* Ga₃Se₄ in P4̄3m: r2SCAN+rVV10, from the Fermi surface mean plasma frequency 3.58 eV